We ran DFT-r2SCAN on ordered Ge0.5Si0.5O2 in Cmmm (-1.2% axial strain in the [100] direction) and found that its computed VBM–CBM gap is 4.12 eV.
When ordered AlIn0.5Ga0.5O3 in R3 is calculated with HSE06@PBE, the computed VBM–CBM gap is 5.01 eV.
We ran DFT-HSE06 on the lead zirconium tin oxide Pb2ZrSnO6 in P4mm and found that its computed VBM–CBM gap is 3.40 eV.
We ran HSE06@PBE on ordered W0.5Mo0.5O3 in Pmm2 and found that its computed VBM–CBM gap is 1.83 eV.
When ordered Sn0.1Si0.4Ge0.5 in Imm2 (+2% equibiaxial strain in (001)) is calculated with DFT (LDA), the computed VBM–CBM gap is 0.23 eV.
When ordered Sc0.5Al0.5N in P-4m2 is calculated with GW (G0W0@PBE), the computed VBM–CBM gap is 3.17 eV.
We ran DFT-PBE on the magnesium scandium gallium oxide Mg3ScGaO6 in R3m and found that its computed VBM–CBM gap is 2.78 eV.
When ordered K0.5Li0.5TaO3 in C2 (+2% equibiaxial strain in (010)) is calculated with DFT-PBEsol, the computed VBM–CBM gap is 4.18 eV.
We ran DFT-HSE06 on an isolated sheet of ScSbSeTe2 and found that its computed VBM–CBM gap is 1.28 eV.
We ran GW (G0W0@LDA) on rock-salt AgBr (+1% equibiaxial strain in (111)) and found that its computed VBM–CBM gap is 1.85 eV. Experimentally, unstrained AgBr (Fm-3m) has a band gap of 2.68 eV.
We ran GW (G0W0@PBE) on orthorhombic BaTiO3 (+3% axial strain in the [010] direction) and found that its computed VBM–CBM gap is 4.37 eV. When BaTiO3 (P4mm) is measured, the band gap is 3.3 eV (n-type).
We ran LDA (VWN) on the tantalum niobium molybdenum phosphide Ta2NbMoP4 in P3m1 (+4.5% equibiaxial strain in (0001)) and found that its computed VBM–CBM gap is 0.00 eV.
When the lithium osmium oxide LiOsO3 in R-3c (-0.75% equibiaxial strain in (0001)) is calculated with LAK, the computed VBM–CBM gap is 0.00 eV.
When Pb2TiSnO6 in Pmm2 is calculated with DFT-PBEsol, the computed VBM–CBM gap is 1.83 eV.
We ran WC on ordered Cd0.5Hg0.5S0.5Se0.5 in Pmm2 (+2.4% equibiaxial strain in (001)) and found that its computed VBM–CBM gap is 0.00 eV.
When α-B (+1.5% axial strain in the [1-100] direction) is calculated with HSE06@PBE, the computed VBM–CBM gap is 2.10 eV. Measurements on unstrained B (phase not stated) find a band gap of 1.5 eV (300 K).